Calculated properties

With harmonic transition-state theory on r²SCAN+rVV10//rev-vdW-DF2, we obtain for the reaction Zr(CH3C(CH2)CH3)Cl3* → ZrCl3* + CH3C(CH2)CH3* on Al-terminated D023-ZrAl3(110) (remark: the same calculation in rev-vdW-DF2 missed its lab check on barriers) a log10 of the forward rate constant in s⁻¹ (200 °C) of -0.4, a log10 of the forward rate constant in s⁻¹ (300 °C) of 2.1, a log10 of the forward rate constant in s⁻¹ (400 °C) of 3.8 and a log10 of the backward rate constant in s⁻¹ (300 °C, per site at unit coverages) of 6.8.

With harmonic transition-state theory on rev-vdW-DF2, we obtain for the reaction Ni(CO)* → Ni* + CO* on Si-terminated NiSi2(111) precovered with 15.6 Ni per nm² (1.15 nm² cell) (remark: this method missed its lab check on clean surfaces' barriers) a log10 of the forward rate constant in s⁻¹ (200 °C) of 2.6, a log10 of the forward rate constant in s⁻¹ (300 °C) of 4.2, a log10 of the forward rate constant in s⁻¹ (400 °C) of 5.4 and a log10 of the backward rate constant in s⁻¹ (300 °C, per site at unit coverages) of 6.7.

Calculations on the reaction RhCp(CO)2* → RhCp(CO)* + CO* on Rh(211) precovered with 11.2 H per nm² (1.78 nm² cell) with harmonic transition-state theory on RPBE//rev-vdW-DF2 (remark: an adsorbate's ring lies on the surface, and has nearly left its metal; may be too fast, as any rise to the separated fragments isn't counted) yield a log10 of the forward rate constant in s⁻¹ (200 °C) of 11.4, a log10 of the forward rate constant in s⁻¹ (300 °C) of 11.7 and a log10 of the forward rate constant in s⁻¹ (400 °C) of 11.9.

Calculations on the reaction Ni(EtCp)2* → Ni(EtCp)* + (EtCp)* on Al/Ni-terminated NiAl(110) precovered with 12.2 Al per nm² (1.64 nm² surface supercell) with harmonic transition-state theory on r²SCAN+rVV10//rev-vdW-DF2 (remark: the same calculation in rev-vdW-DF2 missed its lab check on clean surfaces' barriers; DFT didn't follow the whole path; may be too fast, as any rise to the separated fragments isn't counted) yield a log10 of the forward rate constant in s⁻¹ (200 °C) of 6.3, a log10 of the forward rate constant in s⁻¹ (300 °C) of 7.4, a log10 of the forward rate constant in s⁻¹ (400 °C) of 8.3 and a log10 of the reaction probability per collision from the gas (300 °C) of -0.9.

Calculations on the reaction Ti(CH3)2Cp2* → Ti(CH2)(CH3)Cp2* + H* on Si-terminated C54-TiSi2(111) precovered with 3.9 N(CH3)2 per nm² (1.82 nm² surface supercell) with harmonic transition-state theory on r²SCAN+rVV10//rev-vdW-DF2 (remark: the same calculation in rev-vdW-DF2 missed its lab check on clean surfaces' barriers; the barrier may be too high, as the path starts above the reactants' lowest state; the layer rearranges into a higher form than its reference, and a lower one may exist; the search may have missed a lower arrangement of the layer; only an estimate, as no saddle converged; may be too fast, as any rise to the separated fragments isn't counted) yield a log10 of the forward rate constant in s⁻¹ (200 °C) of -10.5, a log10 of the forward rate constant in s⁻¹ (300 °C) of -6.8, a log10 of the forward rate constant in s⁻¹ (400 °C) of -4.1 and a log10 of the reaction probability per collision from the gas (300 °C, if the layer doesn't block it) of -19.3.

Calculations on the reaction Al(CH3CH(CH2)CH3)3* → Al(CH3CH(CH2)CH3)2* + CH3CH(CH2)CH3* on Al-terminated RuAl(100) precovered with 2.5 (Cp) per nm² (1.61 nm² cell) with harmonic transition-state theory on rev-vdW-DF2 (remark: this method missed its lab check on clean surfaces' barriers; may be too fast, as any rise to the separated fragments isn't counted) yield a log10 of the forward rate constant in s⁻¹ (200 °C) of 3.4, a log10 of the forward rate constant in s⁻¹ (300 °C) of 4.8, a log10 of the forward rate constant in s⁻¹ (400 °C) of 5.8 and a log10 of the reaction probability per collision from the gas (300 °C, if the layer doesn't block it) of -6.9.

Calculations on the elementary step *PH2 → *PH + *H on tetragonal-phase MoSi2(110) with mixed Mo/Si termination with harmonic transition-state theory on rev-vdW-DF2 (remark: this method missed its lab check on barriers; the saddle is mainly another motion than the bond's breaking) yield a log10 of the forward rate constant in s⁻¹ (200 °C) of 7.6, a log10 of the forward rate constant in s⁻¹ (300 °C) of 8.7, a log10 of the forward rate constant in s⁻¹ (400 °C) of 9.5 and a log10 of the backward rate constant in s⁻¹ (300 °C, per site at unit coverages) of 4.7.

With harmonic transition-state theory on optB88-vdW//rev-vdW-DF2, we obtain for the reaction Ru(PF3)2* → Ru(PF3)* + PF3* on Ru/Si-terminated CsCl-type RuSi(110) precovered with 6.2 P per nm² (0.97 nm² surface supercell) (remark: the same calculation in rev-vdW-DF2 missed its lab check on clean surfaces' barriers; the surface itself rearranges; the layer rearranges into a higher form than its reference, and a lower one may exist) a log10 of the forward rate constant in s⁻¹ (200 °C) of 1.7, a log10 of the forward rate constant in s⁻¹ (300 °C) of 3.8, a log10 of the forward rate constant in s⁻¹ (400 °C) of 5.3 and a log10 of the backward rate constant in s⁻¹ (300 °C, per site at unit coverages) of 6.3.

With harmonic transition-state theory on r²SCAN+rVV10//rev-vdW-DF2, we obtain for conversion of surface-bound cyclo[C(O)CH2CH2CCHCH2CH2CH] to cyclo[C(O)CCH2CH2CHCCH2CH2] by O adatoms, with OH* as co-product, on Pt(111) (remark: the same calculation in rev-vdW-DF2 missed its lab check on barriers) a log10 of the forward rate constant in s⁻¹ (200 °C, per site at unit coverages) of 1.8, a log10 of the forward rate constant in s⁻¹ (300 °C, per site at unit coverages) of 3.7, a log10 of the forward rate constant in s⁻¹ (400 °C, per site at unit coverages) of 5.1 and a log10 of the backward rate constant in s⁻¹ (300 °C, per site at unit coverages) of 2.6.

Calculations on the surface reaction (CH3)2NNH2* → CH3N(CH2)NH2* + H* over Ir(111) in the presence of 3.1 adsorbed acac groups per nm² (1.61 nm² cell, acac: acetylacetonate) with harmonic transition-state theory on optB88-vdW//rev-vdW-DF2 (remark: the same calculation in rev-vdW-DF2 missed its lab check on clean surfaces' barriers; the layer has a lower arrangement that the search missed; the layer rearranges into a higher form than its reference, and a lower one may exist; the search may have missed a lower arrangement of the layer; may be too fast, as any rise to the separated fragments isn't counted) yield a log10 of the forward rate constant in s⁻¹ (200 °C) of -1.2, a log10 of the forward rate constant in s⁻¹ (300 °C) of 0.8, a log10 of the forward rate constant in s⁻¹ (400 °C) of 2.2 and a log10 of the reaction probability per collision from the gas (300 °C, if the layer doesn't block it) of -10.9.

Calculations on the reaction Ru(cyclo[CCHCHCHCHCH])(tmm)* → Ru(tmm)* + cyclo[CCHCHCHCHCH]* on Ru(0001) (tmm: trimethylenemethane) with harmonic transition-state theory on optB88-vdW//rev-vdW-DF2 (remark: the same calculation in rev-vdW-DF2 missed its lab check on barriers; an adsorbate's ring lies on the surface, and has nearly left its metal) yield a log10 of the forward rate constant in s⁻¹ (200 °C) of 4.5, a log10 of the forward rate constant in s⁻¹ (300 °C) of 6.0 and a log10 of the forward rate constant in s⁻¹ (400 °C) of 7.0.

Calculations on CH3CH2I* → C2H5* + I* on Mo(110) precovered with 5.3 I/nm² (1.12 nm² surface supercell) with harmonic transition-state theory on rev-vdW-DF2 (remark: this method missed its lab check on clean surfaces' barriers) yield a log10 of the forward rate constant in s⁻¹ (200 °C) of 6.9, a log10 of the forward rate constant in s⁻¹ (300 °C) of 8.0 and a log10 of the forward rate constant in s⁻¹ (400 °C) of 8.7.

Calculations on the reaction Ni(CO)4* → Ni(CO)3* + CO* on Ni-terminated δ-Ni2Si(100) (axes b < a < c) precovered with 4.8 I per nm² (1.05 nm² cell) with harmonic transition-state theory on RPBE//rev-vdW-DF2 (remark: the layer rearranges into a higher form than its reference, and a lower one may exist; it may split as it lands; the saddle has no imaginary mode on a rigid slab; may be too fast, as any rise to the separated fragments isn't counted; the reactant is unbound in this method, so this means little) yield a log10 of the forward rate constant in s⁻¹ (200 °C) of 12.4, a log10 of the forward rate constant in s⁻¹ (300 °C) of 12.4 and a log10 of the forward rate constant in s⁻¹ (400 °C) of 12.5.

With harmonic transition-state theory on optB88-vdW//rev-vdW-DF2, we obtain for the reaction Co(iPr-dad)2* → Co(CH3CH(CH3)NCHCNCH(CH3)CH3)(iPr-dad)* + H* on Co/Si-terminated CoSi(100) precovered with 14.1 Si per nm² (1.56 nm² cell, iPr-dad: 1,4-diisopropyl-1,4-diazabutadiene) (remark: the same calculation in rev-vdW-DF2 missed its lab check on clean surfaces' barriers; the surface itself rearranges; may be too fast, as any rise to the separated fragments isn't counted) a log10 of the forward rate constant in s⁻¹ (200 °C) of 3.7, a log10 of the forward rate constant in s⁻¹ (300 °C) of 5.4, a log10 of the forward rate constant in s⁻¹ (400 °C) of 6.7 and a log10 of the reaction probability per collision from the gas (300 °C) of 0.0.

With harmonic transition-state theory on rev-vdW-DF2, we obtain for the reaction SiH2I2* → SiH2I* + I* on Si-terminated CoSi2(111) precovered with 0.7 iPr-dad per nm² (1.49 nm² cell, iPr-dad: 1,4-diisopropyl-1,4-diazabutadiene) (remark: this method missed its lab check on clean surfaces' barriers; DFT didn't follow the whole path) a log10 of the forward rate constant in s⁻¹ (200 °C) of 6.4, a log10 of the forward rate constant in s⁻¹ (300 °C) of 7.4, a log10 of the forward rate constant in s⁻¹ (400 °C) of 8.2, a log10 of the backward rate constant in s⁻¹ (300 °C, per site at unit coverages) of -5.4 and a log10 of the reaction probability per collision from the gas (300 °C, if the layer doesn't block it) of -3.9.

With harmonic transition-state theory on optB88-vdW//rev-vdW-DF2, we obtain for Al(CH3)2F(ads) → Al(CH3)F(ads) + CH3(ads) on mixed-terminated (Al/Co) CoAl(110) (remark: the same calculation in rev-vdW-DF2 missed its lab check on barriers) a log10 of the forward rate constant in s⁻¹ (200 °C) of 9.2, a log10 of the forward rate constant in s⁻¹ (300 °C) of 9.7, a log10 of the forward rate constant in s⁻¹ (400 °C) of 10.1, a log10 of the backward rate constant in s⁻¹ (300 °C, per site at unit coverages) of 4.3 and a log10 of the reaction probability per collision from the gas (300 °C) of 0.0.